Calculated properties

crystal & symmetry & case & theory & result \\
\hline
Ba₂₃In₁₆SnP₃₂ & P2 & spin-restricted & HSEsol & computed band gap 1.7 eV \\
ZrIr & P2₁/m & - & DFT-r2SCAN & modulus of elasticity in shear 55 GPa; elastic modulus (E) 151 GPa \\